Simulation summary

1. reaction Al(dmap)* → Al* + dmap* on Al/Ni-terminated NiAl(110), dmap: 1-dimethylamino-2-propoxide: rev-vdW-DF2 (remark: DFT didn't follow the whole path) d$_{TS}$(Al-O), breaking bond 2.39 Å, magnitude of the imaginary frequency at the transition state in the rigid-slab approximation 48 1/cm, q$_{ads}$(TS), net Bader charge -0.27 e, ZPVE correction to the forward barrier height -0.06 eV
2. IrCl(CO)3 + AlCl2 → Ir(CO)3 + AlCl3 reaction with all species adsorbed on Al/Ir-terminated IrAl(110): RPBE//rev-vdW-DF2 (remark: only an estimate, as no saddle converged; the top lies below the separated reactants or products) activation barrier from reactants adsorbed at infinite separation -0.10 eV
3. Ca$_7$Tl$_3$N$_2$ in Cmmm, relaxed using the r2SCAN functional, c the shortest axis and b the longest: HSE06 hybrid DFT G/A (ballistic) across (001) 0.396 ×10¹⁵ S/m², G/A (ballistic) across (100) 0.247 ×10¹⁵ S/m², G/A (ballistic) across (010) 0.133 ×10¹⁵ S/m², G/A (ballistic) across (110) 0.248 ×10¹⁵ S/m², G/A (ballistic) across (101) 0.397 ×10¹⁵ S/m², G/A (ballistic) across (011) 0.396 ×10¹⁵ S/m²
4. low-density a-InGaZnO$_4$ model with ρ = 5.53 g·cm⁻³, Zn atom (bonded to 4 O; 3.72 Å from the defect) at an O vacancy holding one H (charge -1; as H on metal; the missing O was bonded to 1 Ga and 3 Zn; nearest metals Zn at 2.0 Å, Ga at 2.2 Å, Zn at 2.5 Å, Zn at 2.5 Å and Zn at 2.7 Å): r2SCAN meta-GGA (remark: not checked against measurements; a learned potential made the glass; it may ionize in a larger cell; metals trap two of the electrons, and in HSE06 such forms are almost never as stable as charge +1; without the cell's charged background, about 0.2 eV higher per unit of positive charge; with the core hole its sign may differ) initial-state Zn 1s core-level shift (CLS) from the mean Zn binding energy in the defect-free film -0.45 eV, defect-induced initial-state shift in the Zn 1s binding energy of the same atom -0.22 eV
5. 4H-carborundum, (Ti$_{Si}$–V$_{C}$) defect complex, 4H phase, S = 1/2 center at the C h site and Si k site, net charge -1 e, local symmetry close to Cs: DD-PBE0 on HSE06 geometries spin population summed over all C atoms 0.26 electrons, spin population summed over all Si atoms 0.43 electrons, spin population summed over all Ti atoms 0.31 electrons
6. free-standing HfO$_2$ slab (parent phase: polar orthorhombic Pca21, orientation: (101), cation layers: 16), bare slab, polar direction along c, face labels follow the polarization of the bulk-truncated structure: r²SCAN+rVV10 (remark: this method missed its lab check; the film left that phase as it relaxed, and what it became depends on the search; the phase may yet survive in DFT; a lower form may have been missed) relative change in interlayer spacing from the bulk value for cation layers 7 and 8 (layer 1 at the positive face of the polarisation) -9.0 %, relative change in interlayer spacing from the bulk value for cation layers 8 and 9 (layer 1 at the positive face of the polarisation) 11.3 %, relative change in interlayer spacing from the bulk value for cation layers 9 and 10 (layer 1 at the positive face of the polarisation) -12.3 %, relative change in interlayer spacing from the bulk value for cation layers 10 and 11 (layer 1 at the positive face of the polarisation) 12.8 %, relative change in interlayer spacing from the bulk value for cation layers 11 and 12 (layer 1 at the positive face of the polarisation) -13.8 %, relative change in interlayer spacing from the bulk value for cation layers 12 and 13 (layer 1 at the positive face of the polarisation) 14.7 %
7. HfO$_2$:Ca (3.12 cat%) in the monoclinic P21/c phase with compensating V_O on 1.56% of sites, coherent with the (111) plane of the polar phase at -2% biaxial strain, in its own most stable orientation, one SQS supercell (Hf$_{31}$CaO$_{63}$): DFT (PBEsol) (remark: not checked against measurements; the monoclinic phase is strongly distorted) theoretical energy band gap (counting any defect levels) 3.91 eV
8. diplatinum silicide in I4/mmm, no grain boundaries, completely diffuse surface scattering, orientation average: PBEsol + a Boltzmann size-effect model (remark: not checked against measurements; its bulk resistivity comes from a calculation that missed its lab check) 295 K resistivity of a square nanowire, 5 nm × 5 nm cross-section 33.4 μΩ cm, 295 K resistivity of a square nanowire, 10 nm × 10 nm cross-section 19.1 μΩ cm, 295 K resistivity of a square nanowire, 20 nm × 20 nm cross-section 11.7 μΩ cm, 295 K resistivity of a square nanowire, 50 nm × 50 nm cross-section 7.16 μΩ cm
9. ordered Hf$_{0.5}$Zr$_{0.5}$O$_2$ in Cmmm, N$_{i}$, best-case growth conditions for incorporation, μ_N = -1.03 eV with the elemental standard state as zero: r²SCAN with HSE06 band edges (remark: a lower state may be missing; not checked against measurements) formation energy at the VBM for charge state +3 0.85 eV, formation energy at the VBM for charge state +2 2.17 eV, formation energy at the VBM for charge state +1 3.75 eV, formation energy at the VBM for charge state 0 5.58 eV, formation energy at the VBM for charge state -1 7.58 eV, formation energy at the VBM for charge state -2 11.42 eV
10. Si(111), with one F on each top Si atom, etch step (*Si)2SiF2 + H2O(g) → (*Si)SiF2(OH) + *SiH (H2O breaking the Si-Si back bond; once the site has reacted with 1 F2), 1.15 nm² cell: RPBE//r²SCAN+rVV10 (remark: not checked against measurements; an adsorbed atom starts beneath the surface) E$_{ads}$ = E(surface + reactant) − E(surface) − E(reactant) 0.09 eV, reaction energy ΔE at the best site identified (product minus isolated reactants) -0.41 eV
11. hydroxylated (111) facet of bixbyite-structured In$_2$O$_3$ with 3.4 bridged OH groups/nm², band of the bend of OH bonded to three In (the lower in wavenumber of 2 such; one mode per cell) at the reacting site after the step O-H* + MoO2Cl2 → O-MoO2Cl* + HCl, A$_{cell}$ = 1.8 nm²: r²SCAN+rVV10 (remark: not checked against measurements; the product may have lower forms) out-of-plane IR intensity per cell 2.0 km/mol
12. Σ21 (541)[-111] symmetric tilt grain boundary in rock-salt TiN: r2SCAN meta-GGA (remark: not checked against measurements) W$_{sep}$ (to plain, relaxed crystal faces) 3.46 J/m2, bulk cleavage energy on the grain boundary planes 5.86 J/m2